Calculated properties

With transition-state theory on ωB97M-V//r2SCAN+rVV10, we obtain for the reaction N-H* + Ru(dmbd)(CO)3 → N-Ru(CO)3(dmbd·H)* (Ru(dmbd)(CO)3 = tricarbonyl(2,3-dimethylbutadiene)ruthenium) on amorphous Si3N4 with 4.3 NH2 and 4.3 NH per nm² (1.16 nm² cell, gas at 10 Pa) (remark: r2SCAN+rVV10 missed its lab check on sticking probabilities; a lower path may exist; its edge-sharing tetrahedra may be unusually reactive; one patch of a glass that a learned potential made; the product can fall back, so it assumes a further step that takes 1 s; the slab has a lower form; with estimated vibrations) a log10 of the net turnover frequency in s⁻¹ at 150 °C, neglecting competing reactions of -21.3, a log10 of the net turnover frequency in s⁻¹ at 250 °C, neglecting competing reactions of -19.8, a log10 of the net turnover frequency in s⁻¹ at 350 °C, neglecting competing reactions of -18.8 and a log10 of the net turnover frequency in s⁻¹ at 450 °C, neglecting competing reactions of -18.0. With transition-state theory on rev-vdW-DF2//r2SCAN+rVV10, we obtain for the reaction O-H* + Ru(EtCp)2 → O-Ru(EtCp)* + EtCpH (Ru(EtCp)2 = bis(ethylcyclopentadienyl)ruthenium) at a full inhibitor layer of (dimethylamino)trimethylsilane (bound by SiMe3(NMe2) + H* → SiC3H9* + C2H7N; 2.7 per nm²) on a-Al2O3 (7.2 OH/nm²) (1.11 nm² slab cell, gas phase at 10 Pa) (remark: not checked against measurements; a higher saddle may lie on the way; from a constrained structure, not a true saddle; one patch of a glass that a learned potential made; the slab has a lower form; with estimated vibrations) a log10 of the net turnover frequency in s⁻¹ at 150 °C, neglecting competing reactions of -38.0, a log10 of the net turnover frequency in s⁻¹ at 250 °C, neglecting competing reactions of -31.2 and a log10 of the net turnover frequency in s⁻¹ at 350 °C, neglecting competing reactions of -26.6. With transition-state theory on ωB97M-V//r2SCAN+rVV10, we obtain for the reaction O-H* + MoO2Cl2 → O-MoO2Cl* + HCl at a full inhibitor layer of (diethylamino)trimethylsilane (bound by SiMe3(NEt2) + H* → SiC3H9* + C4H11N; 2.8 per nm²), less one molecule per cell, on amorphous SiO2 with 4.1 OH per nm² (1.45 nm² cell, gas at 10 Pa) (remark: not checked against measurements; one patch of a glass that a learned potential made; the slab has a lower form; with estimated vibrations) a log10 of the net turnover frequency in s⁻¹ at 250 °C, neglecting competing reactions of -3.0, a log10 of the net turnover frequency in s⁻¹ at 400 °C, neglecting competing reactions of -2.4 and a log10 of the net turnover frequency in s⁻¹ at 550 °C, neglecting competing reactions of -2.0. With transition-state theory on rev-vdW-DF2//r2SCAN+rVV10, we obtain for the reaction [C4H7O]* + Mo(PhEt)2 → [C4H7O]Mo(PhEt)* + PhEt (Mo(PhEt)2 = bis(ethylbenzene)molybdenum) at a full inhibitor layer of butanal (bound by butanal → C4H7O* + ½ H2; 5.6 per nm²) on bare TiN(100) (1.78 nm² cell, gas at 10 Pa) (remark: not checked against measurements; a higher saddle may lie on the way; from a constrained structure, not a true saddle; its electronic state is in doubt; the separated products may be too high; with estimated vibrations) a log10 of the net turnover frequency in s⁻¹ at 150 °C, neglecting competing reactions of -53.2, a log10 of the net turnover frequency in s⁻¹ at 250 °C, neglecting competing reactions of -43.4 and a log10 of the net turnover frequency in s⁻¹ at 350 °C, neglecting competing reactions of -36.7. With transition-state theory on r2SCAN+rVV10, we obtain for the reaction SiPh(OMe)3 → SiPh(OMe)2* + OMe* (SiPh(OMe)3 = trimethoxy(phenyl)silane) on clean Cu(111) surface (1.48 nm² slab cell, gas phase at 10 Pa) (remark: this method missed its lab check on sticking probabilities; the product can fall back, so it assumes a further step that takes 1 s) a log10 of the net turnover frequency in s⁻¹ at 150 °C, neglecting competing reactions of -8.8, a log10 of the net turnover frequency in s⁻¹ at 250 °C, neglecting competing reactions of -8.0, a log10 of the net turnover frequency in s⁻¹ at 350 °C, neglecting competing reactions of -9.1 and a log10 of the net turnover frequency in s⁻¹ at 450 °C, neglecting competing reactions of -9.9. Calculations on the reaction Ru(chd)(CO)3 → Ru(chd)(CO)2* + CO* (Ru(chd)(CO)3 = tricarbonyl(1,3-cyclohexadiene)ruthenium) at a full inhibitor layer of bis(dimethylamino)dimethylsilane (bound by SiMe2(NMe2)2 → SiC6H17N2* + ½ H2; 1.9 per nm²), less one molecule per cell, on bare Ru(0001) (1.57 nm² cell, gas at 10 Pa) with transition-state theory on rev-vdW-DF2//r2SCAN+rVV10 (remark: not checked against measurements; an unconfirmed saddle; the product can fall back, so it assumes a further step that takes 1 s; with estimated vibrations) yield a log10 of the net turnover frequency in s⁻¹ at 150 °C, neglecting competing reactions of 3.0, a log10 of the net turnover frequency in s⁻¹ at 250 °C, neglecting competing reactions of 2.7 and a log10 of the net turnover frequency in s⁻¹ at 350 °C, neglecting competing reactions of 2.5. Calculations on the reaction O-[C3H9Si]* + Hf(NMe2)4 → O-Hf(NMe2)3* + [C3H9Si]NMe2 (Hf(NMe2)4 = tetrakis(dimethylamido)hafnium) at a full inhibitor layer of hexamethyldisilazane (bound by SiMe3(NHSiMe3) + H* → SiC3H9* + SiC3H11N; 2.5 per nm²) on a-HfO2 (6.7 OH/nm²) (1.19 nm² slab cell, gas phase at 10 Pa) with transition-state theory on r2SCAN+rVV10 (remark: not checked against measurements; an unconfirmed saddle; one patch of a glass that a learned potential made; other bonds change too; with estimated vibrations) yield a log10 of the net turnover frequency in s⁻¹ at 150 °C, neglecting competing reactions of -20.0, a log10 of the net turnover frequency in s⁻¹ at 250 °C, neglecting competing reactions of -17.7 and a log10 of the net turnover frequency in s⁻¹ at 350 °C, neglecting competing reactions of -16.1. Calculations on the reaction Hf(NMe2)4 → Hf(NMe2)3* + NMe2* (Hf(NMe2)4 = tetrakis(dimethylamido)hafnium) at a full inhibitor layer of pyridine (bound by pyridine → C5H4N* + ½ H2; 4.7 per nm²) on clean W(110) surface (1.48 nm² slab cell, gas phase at 10 Pa) with transition-state theory on r2SCAN+rVV10 (remark: not checked against measurements; a higher saddle may lie on the way; an unconfirmed saddle; the inhibitors move aside, over an unknown barrier; the product can fall back, so it assumes a further step that takes 1 s; with estimated vibrations) yield a log10 of the net turnover frequency in s⁻¹ at 150 °C, neglecting competing reactions of -35.8, a log10 of the net turnover frequency in s⁻¹ at 250 °C, neglecting competing reactions of -31.2 and a log10 of the net turnover frequency in s⁻¹ at 350 °C, neglecting competing reactions of -29.3. With transition-state theory on HSE06-D3(BJ)//r2SCAN+rVV10, we obtain for the reaction [C2H3O2]* + MoO2Cl2 → Cl* + [C2H3O2]MoO2Cl* at a full inhibitor layer of acetic acid (bound by AcOH + OH* → C2H3O2* + H2O; 3.9 per nm²), less one molecule per cell, on a-Ta2O5 (4.7 OH/nm²) (1.27 nm² slab cell, gas phase at 10 Pa) (remark: not checked against measurements; in the adsorbed product the ligand only bridges to the surface; one patch of a glass that a learned potential made; the product can fall back, so it assumes a further step that takes 1 s; the slab has a lower form; with estimated vibrations) a log10 of the net turnover frequency in s⁻¹ at 250 °C, neglecting competing reactions of -5.6, a log10 of the net turnover frequency in s⁻¹ at 400 °C, neglecting competing reactions of -4.8 and a log10 of the net turnover frequency in s⁻¹ at 550 °C, neglecting competing reactions of -6.3. With transition-state theory on optB88-vdW//r2SCAN+rVV10, we obtain for the reaction C4H10O3P* + H2O → BuPO3H2 + OH* at a full inhibitor layer of butylphosphonic acid (bound by BuPO3H2 → PC4H10O3* + ½ H2; 5.9 per nm²) on bare Mo(110) (1.54 nm² cell, gas at 10 Pa) (remark: r2SCAN+rVV10 missed its lab check on layers' densities and losses; a higher saddle may lie on the way; includes a rearrangement of the surface; other bonds change too; the loss may only thin the layer) a log10 of the net turnover frequency in s⁻¹ at 150 °C, neglecting competing reactions of -7.7, a log10 of the net turnover frequency in s⁻¹ at 250 °C, neglecting competing reactions of -6.2, a log10 of the net turnover frequency in s⁻¹ at 350 °C, neglecting competing reactions of -5.1 and a log10 of the net turnover frequency in s⁻¹ at 450 °C, neglecting competing reactions of -4.3.